Computed values

1. the gas-phase dissociation PH2⁻ → PH + H⁻: ωB97M-V//ωB97X-D3(BJ) (remark: not checked against measurements) energy of dissociation at 0 K 3.77 eV
2. the aqueous cleavage of the Si-N bond of Si(NH2)3-NHSiH3 (a cluster model of silicon nitride) by water (helped by F⁻), 3 further explicit waters, etchant at 1 mol/L, associative path: ωB97M-V/C-PCM//B3LYP-D4 (remark: this method missed its lab check; the change with temperature is unreliable; ωB97M-V's Si-N barriers are far below those from measured etch rates) base-10 logarithm of the per-bond Eyring rate in s⁻¹ at 80 °C and an etchant concentration of 1 mol L⁻¹ -3.0
3. Si(110) surface with each topmost Si atom capped by one hydrogen atom, reaction Si-H* + SiH3Me → Si-SiH2Me* + H2 (SiH3Me = methylsilane), 1.25 nm² slab cell, gas phase at 10 Pa: transition-state theory on r2SCAN+rVV10 (remark: this method missed its lab check on sticking probabilities; a lower path may exist) log10 of net reaction events per site per second at 150 °C, disregarding competing reactions -25.5, log10 of net reaction events per site per second at 250 °C, disregarding competing reactions -20.3, log10 of net reaction events per site per second at 350 °C, disregarding competing reactions -16.7, log10 of net reaction events per site per second at 450 °C, disregarding competing reactions -14.2
4. splitting of IrH(PF3)4* into co-products IrH(PF3)3* and PF3* on the (111) face of iridium: optB88-vdW//rev-vdW-DF2 (remark: this method puts whole depositions too far uphill) ΔE_r (each adsorbed species calculated separately) -3.16 eV
5. SiO2 on Si(001) (model 2), Si dangling bond (backed by three Si, a centre of the Pb family) near the interface, 1.2 Å into the Si from interface 2, total charge 0, reaction: Si-H + H′2 → Si-H′ + HH′: r2SCAN+rVV10 (remark: one path at one site in one model; the same calculation in HSE06 missed its lab check) relative energy of the transition structure (zero: neutral passivated defect alone + gaseous H2) 2.69 eV, FS energy vs. lone neutral passivated center and H2(g) 0.19 eV
6. amorphous InGaZnO4 of low density (4.75 g/cm³), Ga atom (bonded to 4 O at 1.80 to 1.93 Å), defect-free, quenched sample 2: r2SCAN with semicore states (remark: such values missed their lab check; a learned potential made the glass) nuclear quadrupole coupling constant C_Q of ⁷¹Ga 26.9 MHz
7. Si2N2O in Cmc21, Sb on Si's site, charge 0, spin 1/2, about C1 symmetry, nucleus: N with 2 Si at 1.69 Å and 1 Sb at 2.02 Å, 2.02 Å from the atom with the most spin: HSE integrated p spin density inside the atomic PAW sphere 0.151 electrons
8. As1 B1 in F-43m, interstitial-type Frank partial dislocation, Burgers vector 1/3⟨111⟩, line along ⟨110⟩, fault plane (111), core structure: 5/7 ring, with every atom fourfold, dipole array with cores 17 Å apart: r²SCAN (remark: not checked against measurements; the cell has little or no gap, so it may not be converged) shortest B–As bond in the B dislocation core 1.96 Å, maximum B–As bond length at the B core 2.30 Å, minimum B-B bond length at the B core 1.88 Å, length of the most extended boron–boron bond at the boron core 1.89 Å
9. inward diffusion of N at the Al/Ni-terminated NiAl(110) surface, 1.4 N atoms/nm², from its most stable site up to 2.15 Å deep to that 2.15 to 4.3 Å deep: r2SCAN+rVV10 + harmonic transition-state theory on rescaled rev-vdW-DF2 geometries and vibrations (remark: not checked against measurements) decadic logarithm of the 200 °C rate coefficient in s⁻¹ 0.4, decadic logarithm of the 300 °C rate coefficient in s⁻¹ 2.6, decadic logarithm of the 400 °C rate coefficient in s⁻¹ 4.1
10. ZnO(0001) (wurtzite, hydroxylated, 5.6 bridging OH/nm²), O atom (in C2H5O3Zn; bonded to O and Zn) of the adsorbed product of the step O-ZnEt* + O3 → O-Zn(OOOEt)* (earlier: ZnEt2 binds at O-H and loses Et as C2H6), surface coverage 0.92 nm⁻²: PBEsol ΔSCF on r2SCAN+rVV10 geometries (remark: not checked against measurements; the slab has an unscreened polarization field; the product may have lower forms) BE(O 1s) − BE(O 1s, O bonded to O in O3 gas) -6.60 eV
11. the gas-phase dissociative ionization e⁻ + WOF4 → WF4 + O⁺ + 2 e⁻: B2GP-PLYP-D3(BJ)//ωB97X-D3(BJ) (remark: not checked against measurements) minimum energy thermochemically required for the reaction at 0 K 20.98 eV
12. Al in Fm-3m, in compression along [110], other stresses relaxed: r²SCAN (remark: past the first instability in r2SCAN) [001] lateral strain at a longitudinal compressive strain of 14% 5.4 %, [001] lateral strain at a longitudinal compressive strain of 16% 6.4 %, [001] lateral strain at a longitudinal compressive strain of 18% 7.8 %, [001] lateral strain at a longitudinal compressive strain of 20% 9.1 %, [001] lateral strain at a longitudinal compressive strain of 22% 9.8 %, [001] lateral strain at a longitudinal compressive strain of 24% 10.0 %
13. zinc-blende GaAs, substitutional Ge on the Ga site (GeGa), defects of charge +1, ignoring scattering from mobile carriers: HSE06 (partly with r2SCAN force constants) + T-matrix and Boltzmann transport (remark: the same calculation in r2SCAN missed its lab check on dopants that give free carriers; the defect's scattering is probably a little low) phonon thermal conductivity at 300 K and a defect density of 1 × 10¹⁷ cm⁻³ 46.2 W/m-K, κ_ph (T = 300 K, n_def = 1 × 10¹⁸ cm⁻³) 46.2 W/m-K, lattice heat conductivity for 1 × 10¹⁹ defects per cubic centimeter at 300 K 45.9 W/m-K, lattice contribution to the thermal conductivity at 300 K with 1 × 10²⁰ defects per cm³ 43.5 W/m-K, phonon thermal conductivity at 300 K and a defect density of 1 × 10²¹ cm⁻³ 33.2 W/m-K
14. gas-phase reaction SOCl2 → SOCl + Cl: PBE0-D3(BJ) reactant S-Cl distance to the leaving group 2.072 Å, summed Wiberg-Mayer bond order to the departing ligand 0.77, compliance-based force constant of the bond that breaks 196 N/m, Bader fragment charge of the leaving ligand before dissociation -0.27 e, ΔE_elec for dissociation into unrelaxed fragments 225 kJ mol⁻¹
15. Ge + Os system (two neutral atoms in free space), lowest state found, impact parameter b = 0, vs. E_cm: scalar-relativistic ωB97M-V (remark: not checked against measurements) r_min at 300 eV 0.895 Å, r_min at 1000 eV 0.668 Å, r_min at 3000 eV 0.4942 Å
16. amorphous In-Ga-Zn oxide (In:Ga:Zn = 5:1:6), Ga atom (bonded to 4 O; 3.78 Å from the defect) at interstitial H (charge +1; as a hydroxyl; nearest metals Zn at 2.6 Å, Ga at 2.7 Å, Zn at 2.8 Å, Zn at 2.8 Å and In at 2.9 Å): r²SCAN (remark: such values missed their lab check; a learned potential made the glass; the sign means little, as η is near 1) nuclear quadrupole coupling constant C_Q of ⁷¹Ga 24.2 MHz, quadrupolar asymmetry parameter η_Q 0.93